DFT-PBEsol predicts that full-Heusler Ru2SiTi has a density of states within about 0.2 eV of the Fermi level of 0.035 states/eV per atom.